First-principles data

Calculations on ordered Ge0.5Si0.5O2 [Cmmm, #65] (at the lattice parameters of HfSiO4) with DFT-PBE (remark: doubtful) yield an ε(0) of 105.5.
With DFT (LDA), we obtain for BaSnO2S [P4/mmm] (at 3 GPa) (remark: doubtful) a density of electronic states g(E) within roughly 0.2 eV on either side of the Fermi level of 0.091 states/eV per atom.
Calculations on AlGa5As6 [P-4m2, #115] (pressurized to 6 GPa) with HSE06@PBE yield a calculated E_g of 1.88 eV.
With DFT-PBEsol, we obtain for TlMo6Te8 [R-3, #148] a volume of 24.8 A^3/atom.